First-principles data

Q: What does DFT (r2SCAN) give for the point defect I_Se in Co2 Cs1 Se2 [I4/mmm] (1 out of 10)?
A: The near-Fermi-level density of states (DOS, window half-width ≈ 0.4 eV) is 0.258 states/eV per atom, the spin polarisation in the vicinity of the Fermi level is -84.26 %, the cell spin magnetic moment is 24 μB and the largest atomic spin magnetic moment is 2.218 μB.

Q: What does DFT (r2SCAN) give for ordered Mg0.75Cd0.25S0.75Se0.25 [Pmmm]?
A: The E_form is -1.36 eV atom⁻¹.

Task: estimate the DFT (PBEsol) result for Br6 Cs2 Tc1 [Fm-3m].
Answer: E_form -1.17 eV atom⁻¹

Q: What does r²SCAN+rVV10 give for Co1 Ni5(010) surface [Cmmm] (10.4 Å thick)?
A: The net magnetization is 0.93 Bohr magnetons per atom.

Task: estimate the r²SCAN+rVV10 result for the point defect In_Se^× (site 1 of 3) in ordered InSe0.75S0.25 [Imm2] (relative to the pure elements, supercell of 32 atoms).
Answer: ΔEf 2.88 eV

Task: estimate the DFT (r2SCAN) result for a neutral H interstitial in Mg12RhIn3 [P4/mmm] (32-atom cell, from the pure elements).
Answer: ΔEf 0.03 eV

Q: What does optPBE-vdW give for a (010)-oriented film of Al1 Zn1 Zr2 (around 8 Å in thickness, indices relative to the ordered structure's axes, outermost Al exchanged for Sn)?
A: The work function φ is 3.64 eV.

Q: What does HLE17 give for Cs1 H1 Se1 [R3m]?
A: The hole eff. mass (directional harmonic avg.) is 1.343 m_e.

Task: estimate the DFT-LDA result for Fr1 K2 Nb1 O4 [I-42m].
Answer: electron effective mass 0.52 m_e

Q: What does PET-OMat-S (machine-learned potential) give for the point defect In_Sb^× (4-fold site) in Ag2 Au5 In6 Sb2 [P1] (relative to the pure elements, supercell of 30 atoms)?
A: The ΔEf is -0.49 eV.

Q: What does hybrid DFT (HSE06) give for Al1 Lu1 Si1(100) surface [Cmcm] (7.9 Å thick) (remark: doubtful: it includes the strain energy of another functional's geometry)?
A: The surface energy γ is 1.41 J/m^2.

Task: estimate the DFT (r2SCAN) result for the (11-20) surface of HfZrNb2N4 [P3m1] (7.6 Å film).
Answer: surface energy γ 2.54 J/m^2

Q: What does r²SCAN+D3(BJ)+SOC give for the point defect In_Te^× in Ag1 In3 Sb2 Te2 [P-4m2] (relative to the pure elements, supercell of 32 atoms) (remark: doubtful: it includes the strain energy of another functional's geometry)?
A: The ΔEf is 1.96 eV.

Q: What does r²SCAN-L give for a (110)-oriented film of Nb1 Pd2 Pt4 (approximately 11 Å thick, indexed in the unit cell of the ordered structure)?
A: The near-Fermi-level density of states (DOS, window half-width ≈ 0.2 eV) is 0.687 states/eV per atom.

Task: estimate the hybrid DFT (HSE06) result for Pd2CoCuIn8 [I4/mmm] (remark: doubtful).
Answer: Voigt–Reuss–Hill shear modulus 30.95 GPa, VRH Young's modulus 82.60 GPa, enthalpy of mixing ΔH_mix from the P4/mmm end members PdCoIn4 and PdCuIn4 -11.54 meV/atom, Poisson's ratio νH in the Hill approximation 0.334, vL (polycrystal) 3.881 km/s and transverse wave speed cT in a polycrystalline solid 1.936 km/s

Q: What does DFT (PBEsol) give for a (110)-oriented film of Ag1 Pd2 Sb1 (approximately 9 Å thick, indexed in the unit cell of the ordered structure)?
A: The unit cell dimension a is 4.552 Å, the lattice constant b is 6.437 Å, the mean nearest-neighbour distance is 2.723 Å and the separation of the outermost nuclei along the surface normal is 7.130 Å.